Calculated properties

## tetragonal Pd2LaBaO4 (space group P4/mmm)
r2SCAN, from the optical spectrum results
ħω_p (Drude): 3.61 eV